DFT results

Calculations on ordered In$_{0.8}$Ga$_{0.2}$N [P2$_1$] with Meep, on r²SCAN with the gap of HSE06 yield a wire-grid PER at 193 nm of 43.6 dB.